compound; space group; method; result
AlZnPtCo; F-43m; r2SCAN; "Co 3d orbital occupancy per atom 8.0; occupied Co 3d band center relative to the Fermi level -1.94 eV; Pt 5d orbital occupancy per atom 9.2; occupied Pt 5d band center relative to the Fermi level -4.19 eV; Zn 3d orbital occupancy per atom 10; occupied Zn 3d band center relative to the Fermi level -7.55 eV"
AgTaP2O8; C2/m; r2SCAN; "Ag 4d orbital occupancy per atom 9.8; mean energy of the filled silver 4d states measured from the valence band edge -1.15 eV; Ta 5d orbital occupancy per atom 2.3; mean energy of the filled tantalum 5d states measured from the valence band edge -6.13 eV; P 3p orbital occupancy per atom 1.0; mean energy of the filled phosphorus 3p states measured from the valence band edge -6.42 eV"
Sn2UCuS5; Cmc21; r2SCAN+rVV10; "Cu 3d orbital occupancy per atom 9.6; mean energy of the filled copper 3d states measured from the valence band edge -2.34 eV; U 6d orbital occupancy per atom 2.7; U 5f orbital occupancy per atom 2.8; mean energy of the filled uranium 5f states measured from the valence band edge -1.67 eV; Sn 5s orbital occupancy per atom 1.8"
Ba3P3I2; Pnma; r2SCAN+rVV10; "Ba 5p orbital occupancy per atom 6.0; occupied Ba 5p band center relative to the Fermi level -13.56 eV; P 3p orbital occupancy per atom 4.2; I 5p orbital occupancy per atom 5.7; occupied I 5p band center relative to the Fermi level -3.30 eV"